First-principles data

AlH(CH$_3$)$_2$ on Al$_3$Ta(110) with Al termination and an I precoverage of 5.7 per nm², 1.4 nm² surface supercell by rev-vdW-DF2 (remark: this method missed its lab check on clean surfaces; an adsorbed state may be short-lived) => adsorption energy ΔE$_{ads}$ (exothermic negative) -1.43 eV
HCOOH adsorbed on Ru(10$\bar{1}$5) precovered with 2,4-dimethylpentadienyl at 1.2 per nm², 1.69 nm² cell, dmpd: 2,4-dimethylpentadienyl by RPBE//rev-vdW-DF2 (remark: the same calculation in rev-vdW-DF2 missed its lab check on clean surfaces) => adsorption energy ΔE$_{ads}$ (exothermic negative) -0.43 eV
CH$_3$CH$_2$CH$_3$ on the Co/Si-terminated (110) surface of CoSi$_2$ by RPBE//rev-vdW-DF2 (remark: the same calculation in rev-vdW-DF2 missed its lab check) => adsorption energy ΔE$_{ads}$ (exothermic negative) 0.15 eV, E$_f$ (vs. CH$_4$(g), H$_2$(g)) 1.75 eV
SiH3CH3 adsorbed on Ni-terminated δ-Ni2Si(100) (axes b < a < c) precovered with 2.9 CH2CHCH2 per nm², 1.05 nm² cell by r2SCAN+rVV10//rev-vdW-DF2 (remark: the same calculation in rev-vdW-DF2 missed its lab check on clean surfaces; the layer rearranges into a higher form than its reference, and a lower one may exist) => adsorption energy ΔE$_{ads}$ (exothermic negative) -1.51 eV
AlClI2 adsorbed on Al-terminated D023-ZrAl3(110) by optB88-vdW//rev-vdW-DF2 (remark: the same calculation in rev-vdW-DF2 missed its lab check; some starts fell apart, so it may be short-lived) => adsorption energy ΔE$_{ads}$ (exothermic negative) -2.47 eV, formation energy relative to Al(s), HCl(g), HI(g) and H$_2$(g) -5.52 eV
Al(CH3CH(CH2)CH3)3 adsorbed on Al-terminated θ-CuAl2(001) precovered with 1.6 hfac per nm², 1.83 nm² cell, hfac: hexafluoroacetylacetonate by rev-vdW-DF2 (remark: this method missed its lab check on clean surfaces; the surface itself rearranges; it may split as it lands) => adsorption energy ΔE$_{ads}$ (exothermic negative) -0.85 eV
CO adsorbed on Si-terminated MnP-type RhSi(011) (axes b < a < c) precovered with 6.3 Cl per nm², 1.58 nm² cell by r2SCAN+rVV10//rev-vdW-DF2 (remark: the same calculation in rev-vdW-DF2 missed its lab check on clean surfaces) => adsorption energy ΔE$_{ads}$ (exothermic negative) -1.64 eV, shift in adsorption energy vs. the clean surface (positive if weaker) -0.32 eV
Rh(hfac)(CO)2 adsorbed on Rh(211) precovered with 5.6 Al per nm², 1.78 nm² cell, hfac: hexafluoroacetylacetonate by optB88-vdW//rev-vdW-DF2 (remark: the same calculation in rev-vdW-DF2 missed its lab check on clean surfaces; it may split as it lands) => adsorption energy ΔE$_{ads}$ (exothermic negative) -5.57 eV
EtOH adsorbed on bare 4H-SiC(11-20), not dissociated, surface concentration 0.93E14 cm-2 by HSE06-D3//r2SCAN+rVV10 (remark: the same calculation in r2SCAN+rVV10 missed its lab check; at best metastable, as a reacted form is lower in r2SCAN+rVV10) => adsorbate binding energy E$_b$ (more negative = stronger binding) -1.86 eV
NF$_3$ adsorbed on hydroxylated β-Ga$_2$O$_3$(010) with 5.8 terminal OH and 5.8 bridging OH per nm², not dissociated, surface concentration 0.73E14 cm-2 by r2SCAN+rVV10 (remark: not checked against measurements; at best metastable, as a reacted form is lower in r2SCAN+rVV10) => adsorbate binding energy E$_b$ (more negative = stronger binding) -0.37 eV
WCl$_5$ adsorbed on chlorinated m-HfO$_2$($\bar{1}$11) (2.3 nm⁻² terminal Cl, 6.9 nm⁻² bridging Cl), not dissociated, surface concentration 0.76E14 cm-2 by HSE06-D3//r2SCAN+rVV10 (remark: not checked against measurements) => adsorbate binding energy E$_b$ (more negative = stronger binding) -0.93 eV
atomic I adsorbed on Al-terminated γ-TiAl(110) precovered with 17.5 Al per nm², 1.37 nm² surface supercell by optB88-vdW//rev-vdW-DF2 (remark: the same calculation in rev-vdW-DF2 missed its lab check on clean surfaces) => adsorption energy ΔE$_{ads}$ (exothermic negative) -2.99 eV, shift in adsorption energy vs. the clean surface (positive if weaker) -0.39 eV